Simulation summary

reaction Ni(acac)2* → Ni(acac)* + acac* on Al/Ni-terminated NiAl(110) precovered with 2.4 CH3 per nm², 1.64 nm² cell, acac: acetylacetonate / harmonic transition-state theory on RPBE//rev-vdW-DF2 (remark: any barrier to entering the layer is left out; only an estimate, as no saddle converged; may be too fast, as any rise to the separated fragments isn't counted) / log10 γ (reaction probability per gas-phase collision with the surface, no blocking by the layer, 300 °C) -17.9
RuO₂(ads) → RuO(ads) + O(ads) on Ru(0001) at an O precoverage of 3.9 nm⁻², A = 1.02 nm² / harmonic transition-state theory on optB88-vdW//rev-vdW-DF2 (remark: the same calculation in rev-vdW-DF2 missed its lab check on clean surfaces' barriers; the layer rearranges into a higher form than its reference, and a lower one may exist; any barrier to entering the layer is left out) / log10 γ (reaction probability per gas-phase collision with the surface, no blocking by the layer, 300 °C) 0.0
surface reaction MoCl₄_ads → MoCl₃_ads + Cl_ads on Mo(110) with 3.6 × 10¹⁴ cm⁻² of preadsorbed C₂H₅, A = 1.12 nm² / harmonic transition-state theory on RPBE//rev-vdW-DF2 (remark: may be too fast, as any rise to the separated fragments isn't counted; further bonds break past the saddle) / log10 γ (reaction probability per gas-phase collision with the surface, no blocking by the layer, 300 °C) 0.0
reaction Ir(EtCp)(chd)* → Ir(cyclo[C(CHCH3)CHCHCHCH])(chd)* + H* on Ir(111) precovered with 5.0 O per nm², 1.61 nm² cell, chd: 1,3-cyclohexadiene / harmonic transition-state theory on optB88-vdW//rev-vdW-DF2 (remark: the same calculation in rev-vdW-DF2 missed its lab check on clean surfaces' barriers; any barrier to entering the layer is left out; may be too fast, as any rise to the separated fragments isn't counted) / log10 γ (reaction probability per gas-phase collision with the surface, no blocking by the layer, 300 °C) 0.0
dissociation of adsorbed ZnCl₂ into adsorbed ZnCl and Cl on Zn-precovered Rh(111) (11.9 Zn atoms per nm²), A = 1.01 nm² / harmonic transition-state theory on RPBE//rev-vdW-DF2 (remark: the surface itself rearranges) / log10 of the fraction of gas-phase collisions with the surface that lead to reaction at 300 °C 0.0
SiH₃N(CH₃)₂* → SiH₂N(CH₃)₂* + H* on O-precovered, Si-terminated tetragonal MoSi₂(112) (12.1 O/nm²), A = 1.24 nm² / harmonic transition-state theory on optB88-vdW//rev-vdW-DF2 (remark: the same calculation in rev-vdW-DF2 missed its lab check on clean surfaces' barriers; the layer has a lower arrangement that the search missed; the surface itself rearranges; may include a further rebuilding of the surface; any barrier to entering the layer is left out; may be too fast, as any rise to the separated fragments isn't counted) / log10 γ (reaction probability per gas-phase collision with the surface, no blocking by the layer, 300 °C) -3.9
dissociation of adsorbed AlHCl₂ into adsorbed AlHCl and Cl on the Al/Ir-terminated IrAl(110) surface / harmonic transition-state theory on optB88-vdW//rev-vdW-DF2 (remark: the same calculation in rev-vdW-DF2 missed its lab check on barriers) / log10 of the fraction of gas-phase collisions with the surface that lead to reaction at 300 °C 0.0
the reaction Cu(dmap)2* → Cu(CH3N(CH3)CH2C(CH3)O)(dmap)* + H* on Al-terminated θ-CuAl2(001) precovered with 21.9 Cu per nm², 1.83 nm² cell, dmap: 1-dimethylamino-2-propoxide / harmonic transition-state theory on rev-vdW-DF2 (remark: this method missed its lab check on clean surfaces' barriers; the layer has a lower arrangement that the search missed; the barrier may be far too high, as the path may not begin at the reactant's lowest pose; the surface itself rearranges; the layer rearranges into a lower form than its reference; the layer is metastable; may be too fast, as any rise to the separated fragments isn't counted) / log10 of the fraction of gas-phase collisions with the surface that lead to reaction at 300 °C 0.0
dissociation of adsorbed ScCl₃ into adsorbed ScCl₂ and Cl on Al/Sc-terminated Al₃Sc(111) with 16.4 preadsorbed Al atoms per nm², A = 1.16 nm² / harmonic transition-state theory on rev-vdW-DF2 (remark: this method missed its lab check on clean surfaces' barriers; the barrier may be too high, as the path starts above the reactants' lowest state; the surface itself rearranges; the layer rearranges into a lower form than its reference; may be too fast, as any rise to the separated fragments isn't counted) / log10 of the fraction of gas-phase collisions with the surface that lead to reaction at 300 °C 0.0